Task: estimate the r²SCAN on HSE06 geometries result for substitutional yttrium on the germanium site in α-quartz GeO2 (charge +2, spin 3/2, about C1 symmetry, nucleus: Y with 7 O at 1.98 to 2.81 Å, part of the defect, 3.3 Å from the atom with the most spin) (remark: a lower, rearranged state exists; a state with opposed spins is lower; the ground state is unsure; the isotropic part lacks core polarization).
Answer: ⁸⁹Y isotropic hyperfine coupling constant 3.86 MHz and anisotropic ⁸⁹Y hyperfine parameter b (A∥ = a + 2b) -0.19 MHz